1. Mn$_2$Fe$_3$Ni$_3$ (P4mm), Cu-for-Ni substitution (next to 4 Fe, 4 Mn and 4 Ni), sublattice concentration 1/12: DFT (PBEsol) (remark: doubtful) density of states within about 0.4 eV of the Fermi energy 1.033 states/eV per atom, near-E$_F$ spin polarization 33.96 %, net spin magnetization integrated over the cell 5.562 μB, largest atomic spin magnetic moment 2.822 μB
2. Fe$_6$CoPtNi$_4$ (Cm), neutral Pt-on-Ni antisite (site 1 of 4), supercell size: 36 atoms: DFT (PBEsol) density of states within about 0.4 eV of the Fermi energy 0.993 states/eV per atom, near-E$_F$ spin polarization -16.74 %, net spin magnetization integrated over the cell 58.58 μB, largest atomic spin magnetic moment 2.658 μB
3. ZrPtIn$_5$ (P4/mmm): DFT-LDA density of states within about 0.4 eV of the Fermi energy 0.474 states/eV per atom
4. Mg2MnPd3 (P-3m1): DFT (PBEsol) (remark: not the ground state) density of states within about 0.4 eV of the Fermi energy 0.448 states/eV per atom, near-E$_F$ spin polarization -24.90 %, elastic stiffness c11 187.9 GPa, elastic stiffness c12 98.76 GPa, elastic stiffness c13 69.47 GPa, elastic stiffness c33 216.9 GPa
5. WCoPt2 (I4/mmm): DFT (PBEsol) density of states within about 0.4 eV of the Fermi energy 1.044 states/eV per atom, near-E$_F$ spin polarization -28.61 %, largest atomic spin magnetic moment 0.627 μB
6. Si5C (P-3m1): MS2 density of states within about 0.4 eV of the Fermi energy 0.051 states/eV per atom
7. Sc$_2$Rh$_6$B (Fm$\bar{3}$m), neutral interstitial B, supercell size: 36 atoms: MS0 density of states within about 0.4 eV of the Fermi energy 0.581 states/eV per atom
8. ordered Zr$_{0.5}$Ti$_{0.5}$Se$_2$ (P2/m), Cl-for-Se substitution (next to 1 Ti and 2 Zr), sublattice concentration 1/16: HLE17 density of states within about 0.4 eV of the Fermi energy 0.487 states/eV per atom
9. Sn2Ge3 (Cm), As substituting for Sn (site 1 of 4), 1 in 12: r2SCAN meta-GGA density of states within about 0.4 eV of the Fermi energy 0.152 states/eV per atom
10. Ti4Ta3NbTe4 (I4mm): r2SCAN+D3(BJ) density of states within about 0.4 eV of the Fermi energy 0.653 states/eV per atom, enthalpy of mixing ΔH$_{mix}$ from the P4/nmm end members TiNbTe and TiTaTe -0.374 meV atom⁻¹
11. molybdenum mononitride (MoN) (P6$_3$/mmc), Au-for-Mo substitution (site 2 of 2), sublattice concentration 1/16: HSE12 density of states within about 0.4 eV of the Fermi energy 0.267 states/eV per atom
12. La8CuSn2 (P-1), Pb substituting for Sn, 1 in 6: HSE06 hybrid DFT density of states within about 0.4 eV of the Fermi energy 0.817 states/eV per atom